Computed values

At the DFT-r2SCAN level, In$_{2}$Au$_{3}$Pd$_{2}$ (C2/m, No. 12) shows an enthalpy of formation of -0.34 eV per atom. At the DFT (LDA) level, Sn$_{3}$InSe$_{4}$ (P4/mmm, No. 123) (remark: doubtful: it includes the strain energy of another functional's geometry) shows an enthalpy of formation of -0.38 eV per atom. At the TM level, TlSe-type In$_{0.5}$Ga$_{0.5}$Te (remark: doubtful: it includes the strain energy of another functional's geometry) shows an enthalpy of formation of -0.28 eV per atom. According to DFT-PBEsol, ZnMg$_{5}$Ge$_{3}$O$_{12}$ (P1, No. 1) has an enthalpy of formation of -2.22 eV per atom. At the DFT (LDA) level, Au2Ag4In3Sn (Amm2) (remark: doubtful: it includes the strain energy of another functional's geometry) shows an enthalpy of formation of -0.01 eV per atom. At the DFT (LDA) level, MoW$_{2}$Se$_{4}$Te$_{2}$ (Cm, No. 8) (remark: doubtful: it includes the strain energy of another functional's geometry) shows an enthalpy of formation of -0.42 eV per atom. According to DFT-PBEsol, In6Ga4As5P3Sb2 (Cm) has an enthalpy of formation of -0.16 eV per atom. According to DFT (LDA), a sheet of HfSnS4 (P21/m) (1 layer) (remark: doubtful: it includes the strain energy of another functional's geometry) has an enthalpy of formation of -1.04 eV per atom.